Computed values

Calculations on Co2 Mo3 Rh2 Ta1 (Fmm2) with PBEsol yield a mean nearest-neighbour (NN) distance of tantalum for a coordination number of 12 of 2.702 Å.